We ran PBE0 on neutral Vac_S in ScAsS (space group P4/nmm) (periodic cell with 48 atoms) (remark: doubtful: the moment doesn't fit the electron count, so bands are partly filled on this k-mesh) and found that its net spin moment of the cell is 0.750 μB and its largest spin moment on one atom is 0.075 μB.